amorphous Ga2O3-In2O3-ZnO (25 mol% In2O3 and 14.8 mol% ZnO, balance Ga2O3)
functional: r²SCAN+rVV10
remark: a learned potential made the glass; this method failed its lab check; its conductivities tend to be low
600 K thermal conductivity by the Allen-Feldman (AF) method: 0.950 W m⁻¹ K⁻¹

amorphous TiO2/ZrO2-doped HfO2 (12 mol% TiO2 and 9 mol% ZrO2)
functional: r²SCAN+rVV10
remark: a learned potential made the glass; this method failed its lab check; its conductivities tend to be low
600 K thermal conductivity by the Allen-Feldman (AF) method: 1.08 W m⁻¹ K⁻¹

amorphous As12Ge8S80
functional: r²SCAN+rVV10
remark: a learned potential made the glass; this method failed its lab check; its conductivities tend to be low
600 K thermal conductivity by the Allen-Feldman (AF) method: 0.161 W m⁻¹ K⁻¹

amorphous Al50Si38Zr12 oxide
functional: r²SCAN+rVV10
remark: a learned potential made the glass; this method failed its lab check; its conductivities tend to be low
100 K thermal conductivity by the Allen-Feldman (AF) method: 0.430 W m⁻¹ K⁻¹
150 K thermal conductivity by the Allen-Feldman (AF) method: 0.635 W m⁻¹ K⁻¹
200 K thermal conductivity by the Allen-Feldman (AF) method: 0.786 W m⁻¹ K⁻¹
250 K thermal conductivity by the Allen-Feldman (AF) method: 0.896 W m⁻¹ K⁻¹
400 K thermal conductivity by the Allen-Feldman (AF) method: 1.09 W m⁻¹ K⁻¹
500 K thermal conductivity by the Allen-Feldman (AF) method: 1.15 W m⁻¹ K⁻¹

amorphous HfO2-SiO2-Y2O3 (molar ratio 62.8:30.9:6.4)
functional: r²SCAN+rVV10
remark: a learned potential made the glass; this method failed its lab check; its conductivities tend to be low
600 K thermal conductivity by the Allen-Feldman (AF) method: 0.834 W m⁻¹ K⁻¹

amorphous In57Ga33Si10 oxide
functional: r²SCAN+rVV10
remark: a learned potential made the glass; this method failed its lab check; its conductivities tend to be low
100 K thermal conductivity by the Allen-Feldman (AF) method: 0.422 W m⁻¹ K⁻¹
150 K thermal conductivity by the Allen-Feldman (AF) method: 0.547 W m⁻¹ K⁻¹
200 K thermal conductivity by the Allen-Feldman (AF) method: 0.630 W m⁻¹ K⁻¹
250 K thermal conductivity by the Allen-Feldman (AF) method: 0.686 W m⁻¹ K⁻¹
400 K thermal conductivity by the Allen-Feldman (AF) method: 0.772 W m⁻¹ K⁻¹
500 K thermal conductivity by the Allen-Feldman (AF) method: 0.798 W m⁻¹ K⁻¹

amorphous Ga2O3-SnO2 (molar ratio 63.9:36.1)
functional: r²SCAN+rVV10
remark: a learned potential made the glass; this method failed its lab check; its conductivities tend to be low
100 K thermal conductivity by the Allen-Feldman (AF) method: 0.465 W m⁻¹ K⁻¹
150 K thermal conductivity by the Allen-Feldman (AF) method: 0.626 W m⁻¹ K⁻¹
200 K thermal conductivity by the Allen-Feldman (AF) method: 0.735 W m⁻¹ K⁻¹
250 K thermal conductivity by the Allen-Feldman (AF) method: 0.812 W m⁻¹ K⁻¹
400 K thermal conductivity by the Allen-Feldman (AF) method: 0.932 W m⁻¹ K⁻¹
500 K thermal conductivity by the Allen-Feldman (AF) method: 0.969 W m⁻¹ K⁻¹

amorphous La2O3-ZrO2-HfO2 (molar ratio 33.3:53.3:13.3)
functional: r²SCAN+rVV10
remark: a learned potential made the glass; this method failed its lab check; its conductivities tend to be low
100 K thermal conductivity by the Allen-Feldman (AF) method: 0.425 W m⁻¹ K⁻¹
150 K thermal conductivity by the Allen-Feldman (AF) method: 0.577 W m⁻¹ K⁻¹
200 K thermal conductivity by the Allen-Feldman (AF) method: 0.683 W m⁻¹ K⁻¹
250 K thermal conductivity by the Allen-Feldman (AF) method: 0.754 W m⁻¹ K⁻¹
400 K thermal conductivity by the Allen-Feldman (AF) method: 0.859 W m⁻¹ K⁻¹
500 K thermal conductivity by the Allen-Feldman (AF) method: 0.890 W m⁻¹ K⁻¹

amorphous Ge38Sb29Se33
functional: r²SCAN+rVV10
remark: a learned potential made the glass; this method failed its lab check; its conductivities tend to be low
600 K thermal conductivity by the Allen-Feldman (AF) method: 0.182 W m⁻¹ K⁻¹

amorphous Si0.84Ba0.06B0.05La0.05O1.33N0.37
functional: r²SCAN+rVV10
remark: a learned potential made the glass; this method failed its lab check; its conductivities tend to be low
100 K thermal conductivity by the Allen-Feldman (AF) method: 0.368 W m⁻¹ K⁻¹
150 K thermal conductivity by the Allen-Feldman (AF) method: 0.527 W m⁻¹ K⁻¹
200 K thermal conductivity by the Allen-Feldman (AF) method: 0.643 W m⁻¹ K⁻¹
250 K thermal conductivity by the Allen-Feldman (AF) method: 0.728 W m⁻¹ K⁻¹
400 K thermal conductivity by the Allen-Feldman (AF) method: 0.884 W m⁻¹ K⁻¹
500 K thermal conductivity by the Allen-Feldman (AF) method: 0.941 W m⁻¹ K⁻¹

amorphous ZrO2-Ta2O5-SiO2 (molar ratio 68.2:17.6:14.1)
functional: r²SCAN+rVV10
remark: a learned potential made the glass; this method failed its lab check; its conductivities tend to be low
100 K thermal conductivity by the Allen-Feldman (AF) method: 0.423 W m⁻¹ K⁻¹
150 K thermal conductivity by the Allen-Feldman (AF) method: 0.593 W m⁻¹ K⁻¹
200 K thermal conductivity by the Allen-Feldman (AF) method: 0.718 W m⁻¹ K⁻¹
250 K thermal conductivity by the Allen-Feldman (AF) method: 0.809 W m⁻¹ K⁻¹
400 K thermal conductivity by the Allen-Feldman (AF) method: 0.959 W m⁻¹ K⁻¹
500 K thermal conductivity by the Allen-Feldman (AF) method: 1.01 W m⁻¹ K⁻¹

amorphous In70Ge24Zr6 oxide
functional: r²SCAN+rVV10
remark: a learned potential made the glass; this method failed its lab check; its conductivities tend to be low
100 K thermal conductivity by the Allen-Feldman (AF) method: 0.429 W m⁻¹ K⁻¹
150 K thermal conductivity by the Allen-Feldman (AF) method: 0.555 W m⁻¹ K⁻¹
200 K thermal conductivity by the Allen-Feldman (AF) method: 0.640 W m⁻¹ K⁻¹
250 K thermal conductivity by the Allen-Feldman (AF) method: 0.697 W m⁻¹ K⁻¹
400 K thermal conductivity by the Allen-Feldman (AF) method: 0.785 W m⁻¹ K⁻¹
500 K thermal conductivity by the Allen-Feldman (AF) method: 0.811 W m⁻¹ K⁻¹

amorphous As14Sn11Te75
functional: r²SCAN+rVV10
remark: a learned potential made the glass; this method failed its lab check; its conductivities tend to be low
600 K thermal conductivity by the Allen-Feldman (AF) method: 0.144 W m⁻¹ K⁻¹

amorphous HfO2-SiO2-Al2O3 (molar ratio 47.4:37:15.6)
functional: r²SCAN+rVV10
remark: a learned potential made the glass; this method failed its lab check; its conductivities tend to be low
100 K thermal conductivity by the Allen-Feldman (AF) method: 0.328 W m⁻¹ K⁻¹
150 K thermal conductivity by the Allen-Feldman (AF) method: 0.461 W m⁻¹ K⁻¹
200 K thermal conductivity by the Allen-Feldman (AF) method: 0.563 W m⁻¹ K⁻¹
250 K thermal conductivity by the Allen-Feldman (AF) method: 0.639 W m⁻¹ K⁻¹
400 K thermal conductivity by the Allen-Feldman (AF) method: 0.773 W m⁻¹ K⁻¹
500 K thermal conductivity by the Allen-Feldman (AF) method: 0.819 W m⁻¹ K⁻¹

amorphous ZrO2-HfO2-Al2O3 (molar ratio 86:10.4:3.6)
functional: r²SCAN+rVV10
remark: a learned potential made the glass; this method failed its lab check; its conductivities tend to be low
100 K thermal conductivity by the Allen-Feldman (AF) method: 0.479 W m⁻¹ K⁻¹
150 K thermal conductivity by the Allen-Feldman (AF) method: 0.689 W m⁻¹ K⁻¹
200 K thermal conductivity by the Allen-Feldman (AF) method: 0.840 W m⁻¹ K⁻¹
250 K thermal conductivity by the Allen-Feldman (AF) method: 0.946 W m⁻¹ K⁻¹
400 K thermal conductivity by the Allen-Feldman (AF) method: 1.11 W m⁻¹ K⁻¹
500 K thermal conductivity by the Allen-Feldman (AF) method: 1.16 W m⁻¹ K⁻¹

amorphous Si59Al30Zr11 oxide
functional: r²SCAN+rVV10
remark: a learned potential made the glass; the cells have voids; this method failed its lab check; its conductivities tend to be low
600 K thermal conductivity by the Allen-Feldman (AF) method: 1.01 W m⁻¹ K⁻¹

amorphous As19Te81
functional: r²SCAN+rVV10
remark: a learned potential made the glass; this method failed its lab check; its conductivities tend to be low
600 K thermal conductivity by the Allen-Feldman (AF) method: 0.135 W m⁻¹ K⁻¹

amorphous In74Hf26 oxide
functional: r²SCAN+rVV10
remark: a learned potential made the glass; this method failed its lab check; its conductivities tend to be low
600 K thermal conductivity by the Allen-Feldman (AF) method: 0.917 W m⁻¹ K⁻¹

amorphous Nb2O5-HfO2 (molar ratio 61.3:38.7)
functional: r²SCAN+rVV10
remark: a learned potential made the glass; this method failed its lab check; its conductivities tend to be low
100 K thermal conductivity by the Allen-Feldman (AF) method: 0.363 W m⁻¹ K⁻¹
150 K thermal conductivity by the Allen-Feldman (AF) method: 0.498 W m⁻¹ K⁻¹
200 K thermal conductivity by the Allen-Feldman (AF) method: 0.596 W m⁻¹ K⁻¹
250 K thermal conductivity by the Allen-Feldman (AF) method: 0.668 W m⁻¹ K⁻¹
400 K thermal conductivity by the Allen-Feldman (AF) method: 0.792 W m⁻¹ K⁻¹
500 K thermal conductivity by the Allen-Feldman (AF) method: 0.833 W m⁻¹ K⁻¹

amorphous Ge43Ag19Te38
functional: r²SCAN+rVV10
remark: a learned potential made the glass; this method failed its lab check; its conductivities tend to be low
100 K thermal conductivity by the Allen-Feldman (AF) method: 0.173 W m⁻¹ K⁻¹
150 K thermal conductivity by the Allen-Feldman (AF) method: 0.181 W m⁻¹ K⁻¹
200 K thermal conductivity by the Allen-Feldman (AF) method: 0.185 W m⁻¹ K⁻¹
250 K thermal conductivity by the Allen-Feldman (AF) method: 0.186 W m⁻¹ K⁻¹
400 K thermal conductivity by the Allen-Feldman (AF) method: 0.188 W m⁻¹ K⁻¹
500 K thermal conductivity by the Allen-Feldman (AF) method: 0.189 W m⁻¹ K⁻¹

amorphous SnO2-In2O3-GeO2-Al2O3 (molar ratio 54.8:14.3:26.2:4.8)
functional: r²SCAN+rVV10
remark: a learned potential made the glass; this method failed its lab check; its conductivities tend to be low
600 K thermal conductivity by the Allen-Feldman (AF) method: 0.840 W m⁻¹ K⁻¹

amorphous Al61P17B14Si8 oxide
functional: r²SCAN+rVV10
remark: a learned potential made the glass; this method failed its lab check; its conductivities tend to be low
100 K thermal conductivity by the Allen-Feldman (AF) method: 0.462 W m⁻¹ K⁻¹
150 K thermal conductivity by the Allen-Feldman (AF) method: 0.691 W m⁻¹ K⁻¹
200 K thermal conductivity by the Allen-Feldman (AF) method: 0.861 W m⁻¹ K⁻¹
250 K thermal conductivity by the Allen-Feldman (AF) method: 0.985 W m⁻¹ K⁻¹
400 K thermal conductivity by the Allen-Feldman (AF) method: 1.20 W m⁻¹ K⁻¹
500 K thermal conductivity by the Allen-Feldman (AF) method: 1.27 W m⁻¹ K⁻¹

amorphous Ge38Se34S28
functional: r²SCAN+rVV10
remark: a learned potential made the glass; this method failed its lab check; its conductivities tend to be low
600 K thermal conductivity by the Allen-Feldman (AF) method: 0.186 W m⁻¹ K⁻¹

amorphous As48Se35Ga17
functional: r²SCAN+rVV10
remark: a learned potential made the glass; the alloy has partly unmixed; this method failed its lab check; its conductivities tend to be low
600 K thermal conductivity by the Allen-Feldman (AF) method: 0.180 W m⁻¹ K⁻¹

amorphous C43H32B25 at 2.374 g/cm³
functional: r²SCAN+rVV10
remark: a learned potential made the glass; the glass is under strong stress; this method failed its lab check; its conductivities tend to be low
100 K thermal conductivity by the Allen-Feldman (AF) method: 0.439 W m⁻¹ K⁻¹
150 K thermal conductivity by the Allen-Feldman (AF) method: 0.782 W m⁻¹ K⁻¹
200 K thermal conductivity by the Allen-Feldman (AF) method: 1.10 W m⁻¹ K⁻¹
250 K thermal conductivity by the Allen-Feldman (AF) method: 1.36 W m⁻¹ K⁻¹
400 K thermal conductivity by the Allen-Feldman (AF) method: 1.91 W m⁻¹ K⁻¹
500 K thermal conductivity by the Allen-Feldman (AF) method: 2.12 W m⁻¹ K⁻¹

amorphous In35Mg29Sn23Hf13 oxide
functional: r²SCAN+rVV10
remark: a learned potential made the glass; this method failed its lab check; its conductivities tend to be low
100 K thermal conductivity by the Allen-Feldman (AF) method: 0.421 W m⁻¹ K⁻¹
150 K thermal conductivity by the Allen-Feldman (AF) method: 0.579 W m⁻¹ K⁻¹
200 K thermal conductivity by the Allen-Feldman (AF) method: 0.693 W m⁻¹ K⁻¹
250 K thermal conductivity by the Allen-Feldman (AF) method: 0.773 W m⁻¹ K⁻¹
400 K thermal conductivity by the Allen-Feldman (AF) method: 0.896 W m⁻¹ K⁻¹
500 K thermal conductivity by the Allen-Feldman (AF) method: 0.932 W m⁻¹ K⁻¹

amorphous Al78Hf12Sr10 oxide
functional: r²SCAN+rVV10
remark: a learned potential made the glass; this method failed its lab check; its conductivities tend to be low
100 K thermal conductivity by the Allen-Feldman (AF) method: 0.420 W m⁻¹ K⁻¹
150 K thermal conductivity by the Allen-Feldman (AF) method: 0.636 W m⁻¹ K⁻¹
200 K thermal conductivity by the Allen-Feldman (AF) method: 0.801 W m⁻¹ K⁻¹
250 K thermal conductivity by the Allen-Feldman (AF) method: 0.924 W m⁻¹ K⁻¹
400 K thermal conductivity by the Allen-Feldman (AF) method: 1.13 W m⁻¹ K⁻¹
500 K thermal conductivity by the Allen-Feldman (AF) method: 1.20 W m⁻¹ K⁻¹

amorphous H50B20N18C12 at 1.810 g/cm³
functional: r²SCAN+rVV10
remark: a learned potential made the glass; the glass is under strong stress; this method failed its lab check; its conductivities tend to be low
100 K thermal conductivity by the Allen-Feldman (AF) method: 0.405 W m⁻¹ K⁻¹
150 K thermal conductivity by the Allen-Feldman (AF) method: 0.611 W m⁻¹ K⁻¹
200 K thermal conductivity by the Allen-Feldman (AF) method: 0.772 W m⁻¹ K⁻¹
250 K thermal conductivity by the Allen-Feldman (AF) method: 0.900 W m⁻¹ K⁻¹
400 K thermal conductivity by the Allen-Feldman (AF) method: 1.16 W m⁻¹ K⁻¹
500 K thermal conductivity by the Allen-Feldman (AF) method: 1.26 W m⁻¹ K⁻¹

amorphous Se94In6
functional: r²SCAN+rVV10
remark: a learned potential made the glass; this method failed its lab check; its conductivities tend to be low
600 K thermal conductivity by the Allen-Feldman (AF) method: 0.134 W m⁻¹ K⁻¹

amorphous Si0.55C0.35H0.1 (2.130 g/cm3)
functional: r²SCAN+rVV10
remark: a learned potential made the glass; this method failed its lab check; its conductivities tend to be low
600 K thermal conductivity by the Allen-Feldman (AF) method: 0.812 W m⁻¹ K⁻¹

amorphous Se55Te23Ge22
functional: r²SCAN+rVV10
remark: a learned potential made the glass; this method failed its lab check; its conductivities tend to be low
100 K thermal conductivity by the Allen-Feldman (AF) method: 0.119 W m⁻¹ K⁻¹
150 K thermal conductivity by the Allen-Feldman (AF) method: 0.125 W m⁻¹ K⁻¹
200 K thermal conductivity by the Allen-Feldman (AF) method: 0.127 W m⁻¹ K⁻¹
250 K thermal conductivity by the Allen-Feldman (AF) method: 0.129 W m⁻¹ K⁻¹
400 K thermal conductivity by the Allen-Feldman (AF) method: 0.130 W m⁻¹ K⁻¹
500 K thermal conductivity by the Allen-Feldman (AF) method: 0.131 W m⁻¹ K⁻¹

amorphous Se75Ge16Te9
functional: r²SCAN+rVV10
remark: a learned potential made the glass; this method failed its lab check; its conductivities tend to be low
100 K thermal conductivity by the Allen-Feldman (AF) method: 0.121 W m⁻¹ K⁻¹
150 K thermal conductivity by the Allen-Feldman (AF) method: 0.127 W m⁻¹ K⁻¹
200 K thermal conductivity by the Allen-Feldman (AF) method: 0.130 W m⁻¹ K⁻¹
250 K thermal conductivity by the Allen-Feldman (AF) method: 0.131 W m⁻¹ K⁻¹
400 K thermal conductivity by the Allen-Feldman (AF) method: 0.133 W m⁻¹ K⁻¹
500 K thermal conductivity by the Allen-Feldman (AF) method: 0.133 W m⁻¹ K⁻¹